Formula	Method	Valence band step from Al2O3 to MgF2 [eV]	Conduction band step from Al2O3 to MgF2 [eV]
tetragonal MgF2(100)/rhombohedral Al2O3(01-12) interface	r2SCAN+rVV10 with HSE06 band edges	-2.38	-0.94